Calculated properties

| Formula | Symmetry | System | Functional | Result |
|---|---|---|---|---|
| Sc₇Ge₂Te₂ | Imm2, #44 | - | DFT (r2SCAN) | unit-cell parameter a 4.006 Å; unit cell dimension b 13.89 Å; c 8.883 Å; density ρ 4.803 g/cm3; mean distance to the closest neighbouring atom 2.802 Å; average nearest-neighbor distance around Ge (CN = 9) 2.903 Å |
| Ga₆TeSe₂S₃ | P3m1, #156 | silicon-on-gallium substitution (site 5 of 6), Si doping level: 5.56% | r²SCAN+D3(BJ) | unit-cell parameter a 3.710 Å; c 23.83 Å; ⟨d_NN⟩ (dopant site, 4-fold coordination) 2.507 Å; relative variation of the volume per atom -0.739 % |
| WOI₃ | P4₂/mnm, #136 | - | r²SCAN+rVV10 | unit-cell parameter a 12.52 Å; c 3.782 Å |
| Ru-Pt-Ga compound Ru₃PtGa₄ | R3̄m, #166 | germanium-on-gallium substitution (14-fold site), substitution level 1/16 | DFT (r2SCAN) | unit-cell parameter a 4.256 Å; c 20.95 Å; ⟨d_NN⟩ (dopant site, 14-fold coordination) 2.774 Å; relative variation of the volume per atom 0.084 % |
| GaAl6P6Sb | Cm | Hg substituting for Al (site 4 of 6), 1 in 18 | DFT (r2SCAN) | unit-cell parameter a 6.783 Å; unit cell dimension b 3.916 Å; c 22.95 Å; ⟨d_NN⟩ (dopant site, 4-fold coordination) 2.642 Å; relative variation of the volume per atom 0.325 % |
| WMo2SnS8 | P-6m2 | - | r²SCAN+D3(BJ) | unit-cell parameter a 3.271 Å; c 24.58 Å |
| WReS₂Se₂ | Cm, #8 | - | r²SCAN+D3(BJ) | unit-cell parameter a 12.87 Å; unit cell dimension b 3.214 Å; c 5.604 Å; density ρ 8.543 g/cm3; mean distance to the closest neighbouring atom 2.424 Å; lattice angle β of the conventional cell 96.93 deg |
| SiGe₈C | Cm, #8 | - | DFT (PBEsol) | unit-cell parameter a 6.700 Å; unit cell dimension b 3.861 Å; c 15.99 Å; density ρ 5.037 g/cm3; mean distance to the closest neighbouring atom 2.307 Å; average nearest-neighbor distance around Si (CN = 4) 2.384 Å |
| Hf₃Si (hafnium silicide) | - | slab model of the (100) surface, around 11 Å in thickness | DFT (PBEsol) | unit-cell parameter a 5.325 Å; unit cell dimension b 10.78 Å; mean distance to the closest neighbouring atom 2.693 Å; thickness d from the bottommost to the topmost atom 9.976 Å |
| ordered Hg₀.₂₅Zn₀.₇₅S | Pm, #6 | arsenic-on-sulfur substitution (site 5 of 8), substitution level 1/16 | DFT (r2SCAN) | unit-cell parameter a 6.728 Å; unit cell dimension b 3.893 Å; c 12.95 Å; ⟨d_NN⟩ (dopant site, 4-fold coordination) 2.433 Å; relative variation of the volume per atom 0.734 % |
| Sr₂PdCuAs₂ (strontium palladium copper arsenide) | P6̄m2, #187 | - | DFT (r2SCAN) | unit-cell parameter a 4.261 Å; c 8.811 Å |
| PbSnSTe | P1 | - | DFT (PBEsol) | unit-cell parameter a 4.297 Å; unit cell dimension b 7.363 Å; c 7.571 Å |